Computed values

N3TiW in Cmcm by r²SCAN -> atomic volume 11.1 Å3/atom
N5ScW2 in C2/c by r²SCAN -> atomic volume 12.5 Å3/atom